DFT results

| Compound | Space group | System | expt. | Theory | Remark | Result |
|---|---|---|---|---|---|---|
| wurtzite boron nitride(112̄0) slab | - | t_film = 6.4 Å | BN (cubic, F-43m): electron affinity = -0.3 eV | PBE | - | CBM depth below vacuum 2.87 eV |
| HgSnNP | P3m1 | (11-20) surface, 7.9 Å film | - | PBEsol | doubtful: it includes the strain energy of another functional's geometry | surface energy σ 0.60 J/m^2 |